Computed values

Formula & Space group & System & Theory & Remark & Result \\
\hline
orthorhombic Nb2CN & Pmm2 & - & r2SCAN meta-GGA & - & mean density of states in a window of roughly ±0.2 eV centred on EF 0.525 states/eV per atom; average Fermi velocity 3.783 10⁵ m/s \\
ε-TaN & P-62m & - & RPBE & - & mean density of states in a window of roughly ±0.2 eV centred on EF 0.093 states/eV per atom \\
NbTe2 & - & 2D slab, +1.2% equibiaxial in-plane strain & rSCAN & - & mean density of states in a window of roughly ±0.2 eV centred on EF 0.970 states/eV per atom; elastic strain energy 2.531 meV per atom; average in-plane stress (tensile positive) 1.073 N/m \\
hexagonal TaCuS2 & P6_3mc & +3% biaxial strain parallel to (0001) & DFT-LDA & doubtful & mean density of states in a window of roughly ±0.2 eV centred on EF 0.046 states/eV per atom \\
ScBN2 & P-6m2 & - & DFT-LDA & doubtful & mean density of states in a window of roughly ±0.2 eV centred on EF 0.168 states/eV per atom \\
rhombohedral ReSSe & R3m & keeping the WSSe lattice & vdW-DF-cx & - & mean density of states in a window of roughly ±0.2 eV centred on EF 0.892 states/eV per atom; average Fermi velocity 2.699 10⁵ m/s \\
trigonal YBr & P-3m1 & keeping the YI lattice & r2SCAN+D3(BJ) & - & mean density of states in a window of roughly ±0.2 eV centred on EF 1.521 states/eV per atom; average Fermi velocity 1.737 10⁵ m/s; C11 26.77 GPa; C12 16.72 GPa; C13 -2.46 GPa; C33 -3.07 GPa \\
CuO & - & sheet, on the lattice of SnO & GGA-PBE & - & mean density of states in a window of roughly ±0.2 eV centred on EF 1.218 states/eV per atom \\
tetragonal Ba2RuSnO6 & P4/mmm & -1% strain applied along the [100] axis & GGA-PBE & - & mean density of states in a window of roughly ±0.2 eV centred on EF 0.302 states/eV per atom; spin polarization P close to the Fermi level -63.74 %; largest local magnetic moment (spin contribution) 1.496 Bohr magnetons; elastic strain energy 0.979 meV per atom; axial stress under uniaxial loading (tensile positive) -2.220 GPa \\
Ge3Si2C & Imm2 & at 10 GPa & PBE+D3(BJ) & - & mean density of states in a window of roughly ±0.2 eV centred on EF 0.098 states/eV per atom \\
TiMo & Pm-3m & - & GGA-PBEsol & - & mean density of states in a window of roughly ±0.2 eV centred on EF 1.611 states/eV per atom; average Fermi velocity 4.493 10⁵ m/s \\
hexagonal Ta2WN3 & P-62m & - & GGA-PBE & - & mean density of states in a window of roughly ±0.2 eV centred on EF 0.498 states/eV per atom; GH 136.4 GPa; VRH-averaged elastic modulus E 357.5 GPa; C11 466.8 GPa; C12 255.8 GPa; C13 196.2 GPa \\
cubic InAlO3 & Pm-3m & keeping the LaAlO3 lattice & GGA-PBE & - & mean density of states in a window of roughly ±0.2 eV centred on EF 0.301 states/eV per atom \\
Sn3Se2 & P21/m & - & GGA-PBEsol & - & mean density of states in a window of roughly ±0.2 eV centred on EF 0.235 states/eV per atom \\
trigonal AuNiSn2 & P-3m1 & - & GGA-PBEsol & - & mean density of states in a window of roughly ±0.2 eV centred on EF 0.448 states/eV per atom; average Fermi velocity 7.387 10⁵ m/s \\
tetragonal Co2Cu & P4/mmm & - & WC & - & mean density of states in a window of roughly ±0.2 eV centred on EF 1.351 states/eV per atom; average Fermi velocity 2.547 10⁵ m/s; spin polarization P close to the Fermi level -81.05 %; largest local magnetic moment (spin contribution) 1.733 Bohr magnetons \\